YbCdPb (P-62m) was studied in r2SCAN meta-GGA, where its imaginary part of the dielectric constant due to interband transitions at 0.5 eV equals 39, its imaginary part of the dielectric constant due to interband transitions at 0.75 eV equals 35, its imaginary part of the dielectric constant due to interband transitions at 1 eV equals 20, its imaginary part of the dielectric constant due to interband transitions at 1.25 eV equals 19, its imaginary part of the dielectric constant due to interband transitions at 1.5 eV equals 34 and its imaginary part of the dielectric constant due to interband transitions at 2 eV equals 32.
Within r2SCAN meta-GGA, Sc5Pd4Al (P4/mmm) is found to have an imaginary part of the dielectric constant due to interband transitions at 0.5 eV of 61, an imaginary part of the dielectric constant due to interband transitions at 0.75 eV of 34, an imaginary part of the dielectric constant due to interband transitions at 1 eV of 24, an imaginary part of the dielectric constant due to interband transitions at 1.25 eV of 13, an imaginary part of the dielectric constant due to interband transitions at 1.5 eV of 11 and an imaginary part of the dielectric constant due to interband transitions at 2 eV of 9.4.
Within r2SCAN meta-GGA, Y3ScZn2 (Pmc2_1) is found to have an imaginary part of the dielectric constant due to interband transitions at 0.5 eV of 51, an imaginary part of the dielectric constant due to interband transitions at 0.75 eV of 50, an imaginary part of the dielectric constant due to interband transitions at 1 eV of 39, an imaginary part of the dielectric constant due to interband transitions at 1.25 eV of 31, an imaginary part of the dielectric constant due to interband transitions at 1.5 eV of 25 and an imaginary part of the dielectric constant due to interband transitions at 2 eV of 17.
HfIrAl5 (P4/mmm) was studied in r2SCAN meta-GGA, where its imaginary part of the dielectric constant due to interband transitions at 0.5 eV equals 30, its imaginary part of the dielectric constant due to interband transitions at 0.75 eV equals 24, its imaginary part of the dielectric constant due to interband transitions at 1 eV equals 20, its imaginary part of the dielectric constant due to interband transitions at 1.25 eV equals 22, its imaginary part of the dielectric constant due to interband transitions at 1.5 eV equals 20 and its imaginary part of the dielectric constant due to interband transitions at 2 eV equals 18.
Ti2CoPt (P4/mmm) was studied in r2SCAN meta-GGA, where its imaginary part of the dielectric constant due to interband transitions at 3 eV equals 18 and its imaginary part of the dielectric constant due to interband transitions at 5 eV equals 11.
Ta2WMo8 (C2/m) was studied in r2SCAN meta-GGA, where its imaginary part of the dielectric constant due to interband transitions at 0.5 eV equals 50, its imaginary part of the dielectric constant due to interband transitions at 0.75 eV equals 30, its imaginary part of the dielectric constant due to interband transitions at 1 eV equals 32, its imaginary part of the dielectric constant due to interband transitions at 1.25 eV equals 33, its imaginary part of the dielectric constant due to interband transitions at 1.5 eV equals 31 and its imaginary part of the dielectric constant due to interband transitions at 2 eV equals 28.
YAu8Zn4 (I4/mmm) was studied in r2SCAN meta-GGA, where its imaginary part of the dielectric constant due to interband transitions at 0.5 eV equals 89, its imaginary part of the dielectric constant due to interband transitions at 0.75 eV equals 69, its imaginary part of the dielectric constant due to interband transitions at 1 eV equals 50, its imaginary part of the dielectric constant due to interband transitions at 1.25 eV equals 39, its imaginary part of the dielectric constant due to interband transitions at 1.5 eV equals 28 and its imaginary part of the dielectric constant due to interband transitions at 2 eV equals 12.
Within r2SCAN meta-GGA, La3YAl2 (Pmc2_1) is found to have an imaginary part of the dielectric constant due to interband transitions at 3 eV of 12 and an imaginary part of the dielectric constant due to interband transitions at 5 eV of 5.1.
Within r2SCAN meta-GGA, Ba2PdGe3 (Fmmm) is found to have an imaginary part of the dielectric constant due to interband transitions at 3 eV of 11 and an imaginary part of the dielectric constant due to interband transitions at 5 eV of 6.9.
Within r2SCAN meta-GGA, Y3IrC4 (C2/m) is found to have an imaginary part of the dielectric constant due to interband transitions at 3 eV of 9.3 and an imaginary part of the dielectric constant due to interband transitions at 5 eV of 5.6.
Within r2SCAN meta-GGA, Pd3In2S2 (R-3m) is found to have an imaginary part of the dielectric constant due to interband transitions at 3 eV of 7.7 and an imaginary part of the dielectric constant due to interband transitions at 5 eV of 5.7.
Sr3Mn2GaO9 (P-3m1) was studied in r2SCAN+U, where its imaginary part of the dielectric constant due to interband transitions at 0.5 eV equals 5.5, its imaginary part of the dielectric constant due to interband transitions at 0.75 eV equals 1.4, its imaginary part of the dielectric constant due to interband transitions at 1 eV equals 0.56, its imaginary part of the dielectric constant due to interband transitions at 1.25 eV equals 0.23, its imaginary part of the dielectric constant due to interband transitions at 1.5 eV equals 0.44 and its imaginary part of the dielectric constant due to interband transitions at 2 eV equals 1.7.